Within GGA-PBE, S substituting for Cl (next to 3 Ca and 3 Sr) in BaSrCa2N2Cl2 (R3m) (1 in 8) is found to have a net spin moment of the cell of 1 μB and a largest spin moment on one atom of 0.285 μB.
N substituting for O (next to 1 La and 2 Y) in LaYO3 (Cm) (5.56% N) was studied in GGA-PBE, where its net spin moment of the cell equals 1 μB and its largest spin moment on one atom equals 0.477 μB.
In substituting for Ca in anhydrite (CaSO4) (Cmcm) (1 in 8) was studied in r²SCAN, where its net spin moment of the cell equals 1 μB.
Vanadium at the Cr position in a sheet of CrGeTe3 (25% V doping) was studied in r²SCAN, where its net spin moment of the cell equals 11 μB and its largest spin moment on one atom equals 3.344 μB.
In substituting for Sn in SrSnS3 (Pnma) (12.5% In) was studied in AM05 (remark: doubtful), where its net spin moment of the cell equals 0.150 μB and its largest spin moment on one atom equals 0.042 μB.
Within GGA-PBE, Re at the Mo position (site 1 of 2) in Mo3S8W (P-6m2) (11.1% Re doping) (remark: doubtful) is found to have a net spin moment of the cell of 0.393 μB and a largest spin moment on one atom of 0.172 μB.
A neutral N vacancy (site 1 of 4) in AlB5N6 (R3) (48-atom cell) was studied in mBJ, where its net spin moment of the cell equals 1 μB and its largest spin moment on one atom equals 0.411 μB.
N at the O position (site 2 of 2) in Ni3O6Te (R3) (sublattice concentration 1/24) was studied in GGA-PBEsol (remark: not the ground state), where its net spin moment of the cell equals 22.98 μB and its largest spin moment on one atom equals 1.556 μB.
A neutral missing Nb atom in Li2NbO6Ta (R3) (supercell of 40 atoms) was studied in GGA-PBE, where its net spin moment of the cell equals 5 μB and its largest spin moment on one atom equals 0.845 μB.
A neutral missing Zn atom (next to 4 Te) in SSeTeZn3 (P3m1) (supercell of 36 atoms) was studied in r²SCAN (remark: doubtful), where its net spin moment of the cell equals 0.215 μB and its largest spin moment on one atom equals 0.040 μB.
P at the O position (next to 5 Ca and 1 Cd) in Ca3CdO4 (Cmmm) (sublattice concentration 1/16) was studied in r²SCAN, where its net spin moment of the cell equals 1 μB and its largest spin moment on one atom equals 0.345 μB.
Within GGA-PBE, Mn at the Sn position (next to 2 Ge and 2 Si) in Ge10Si3Sn3 (Imm2) (sublattice concentration 1/6) (remark: doubtful: the moment doesn't fit the electron count, so bands are partly filled on this k-mesh) is found to have a net spin moment of the cell of 3.444 μB and a largest spin moment on one atom of 3.348 μB.